Simulation summary

- Ca$_{3}$WO$_{6}$ (calcium tungsten oxide) [R$\bar{3}$, No. 148]: DFT (r2SCAN) bulk modulus 119 GPa
- NaCu$_{2}$InI$_{6}$ (sodium copper indium iodide) [C2, No. 5]: an optimally tuned hybrid with spin-orbit coupling calculated band gap 2.12 eV
- K2LiAs [Cmcm]: hybrid DFT (HSE06) calculated band gap 1.27 eV
- K3CrO4 [I-42m]: r2SCAN+U energy of formation -1.94 eV/atom
- K$_{3}$NbO$_{4}$ (potassium niobium oxide) [I$\bar{4}$3m, No. 217]: DFT-PBE energy of formation -2.13 eV/atom
- Tl$_{2}$CO$_{3}$·H$_{2}$O [C2, No. 5]: hybrid DFT (HSE06) calculated least direct gap 4.12 eV
- EuCuAs (europium copper arsenide) [P6$_{3}$/mmc, No. 194]: DFT (r2SCAN) shear modulus 48.2 GPa, Young's modulus 118 GPa
- KLiPtSe3 [C2/m]: hybrid DFT (HSE06) calculated least direct gap 1.44 eV
- V-Tc-Ga compound VTc$_{2}$Ga [Fm$\bar{3}$m, No. 225]: DFT (r2SCAN) energy of formation -0.31 eV/atom
- C2 Lu3 O2 Tm1 [R$\bar{3}$m, No. 166]: DFT (r2SCAN) (remark: 4f moments left out) net moment 0.00 μB/atom
- MgFe$_{3}$O$_{5}$ (magnesium iron oxide) [Cmcm, No. 63]: r2SCAN+U volume 10.0 Å³/atom
- ordered RbMg$_{0.5}$Hg$_{0.5}$Br$_{3}$ [C2/m, No. 12]: r2SCAN+rVV10 density 4.83 g/cm³, energy above competing phases 28 meV/atom, cohesive energy 2.77 eV/atom
- ScTiC2 [R-3m]: DFT (r2SCAN) density 4.28 g/cm³, energy above competing phases 157 meV/atom, cohesive energy 6.62 eV/atom, states at Fermi level 0.44 per eV per atom
- CaMnS$_{2}$ (calcium manganese sulfide) [R$\bar{3}$m, No. 166]: DFT (r2SCAN) density 3.27 g/cm³, energy above competing phases 67 meV/atom, cohesive energy 4.53 eV/atom
- Co2 Fe1 Ni1 Si4 Zr2 [P$\bar{4}$m2, No. 115]: DFT (r2SCAN) bulk modulus 181 GPa
- Au$_{3}$InCl$_{6}$ (gold indium chloride) [R$\bar{3}$, No. 148]: HSEsol volume 25.2 Å³/atom